{"compound": "monoclinic ZrO2", "system": "Nb-on-Zr substitution next to an O vacancy, charge -2, spin 1/2, on the O site with 4 Zr at a mean 2.21 Å, about C1 symmetry, nucleus: Zr with 7 O at 2.05 to 2.28 Å, 3.47 Å from the atom with the most spin", "method": "HSE06", "remark": "hardly checked against measurements for such a metal; the isotropic part is numerically unsure by about 3 MHz; the isotropic part lacks core polarization", "A(⁹¹Zr) principal value (smallest in magnitude) [MHz]": -7.67, "zirconium-91 principal hyperfine coupling (intermediate in magnitude) [MHz]": -8.70, "⁹¹Zr hyperfine interaction tensor eigenvalue of greatest magnitude [MHz]": -9.64}
{"compound": "HfZrO4", "space_group": "Pc", "system": "La on Hf's site next to Sc on Hf's site, polar orthorhombic phase, Hf and Zr in alternate (001) planes, charge -1, spin 1/2, about C1 symmetry, nucleus: Zr with 7 O at 2.03 to 2.30 Å, 3.96 Å from the atom with the most spin", "method": "HSE06", "remark": "this charge is never the stable one; the isotropic part is numerically unsure by about 3 MHz; the isotropic part lacks core polarization", "A(⁹¹Zr) principal value (smallest in magnitude) [MHz]": -13.7, "zirconium-91 principal hyperfine coupling (intermediate in magnitude) [MHz]": -14.1, "⁹¹Zr hyperfine interaction tensor eigenvalue of greatest magnitude [MHz]": -30.2}
{"compound": "monoclinic HfO2", "space_group": "P21/c", "system": "Zr-on-Hf substitution next to a Zr-on-Hf substitution, charge -1, spin 1/2, about C1 symmetry, nucleus: Zr with 7 O at 2.10 to 2.27 Å, part of the defect, 3.29 Å from the atom with the most spin", "method": "HSE06", "remark": "hardly checked against measurements for such a metal; much of the isotropic part may be the PAW potential's error; the isotropic part is numerically unsure by about 3 MHz; the orbital term is left out, and may be large; the isotropic part lacks core polarization", "A(⁹¹Zr) principal value (smallest in magnitude) [MHz]": 23.1, "zirconium-91 principal hyperfine coupling (intermediate in magnitude) [MHz]": 49.2, "⁹¹Zr hyperfine interaction tensor eigenvalue of greatest magnitude [MHz]": 54.5}